First-principles data

r²SCAN predicts that a Zn atom (bonded to 4 O; 3.96 Å from the defect) at an O vacancy holding one H (charge +1; as H on metal; the missing O was bonded to 2 Ga and 1 Zn; nearest metals Ga at 1.7 Å, Zn at 1.8 Å, Ga at 2.8 Å, Zn at 3.4 Å and Ga at 3.7 Å) in low-density non-crystalline InGaZnO4 (mass density 5.24 g/cm³) (remark: not checked against measurements; a learned potential made the glass; the structure isn't a minimum in HSE06; includes a lasting rearrangement of the glass; without the cell's charged background, about 0.2 eV higher per unit of positive charge; with the core hole its sign may differ) has a ΔEB(Zn 1s, initial state) with respect to the pristine-film Zn average of 0.17 eV and a defect-induced initial-state shift in the Zn 1s binding energy of the same atom of 0.05 eV.